Compound & Space group & Functional & Electron effective mass [m0] \\
\hline
LiGaRh4O8 & F-43m, no. 216 & r2SCAN & 0.58 \\
Cs2NaScH6 & Fm-3m, no. 225 & r2SCAN & 1.10 \\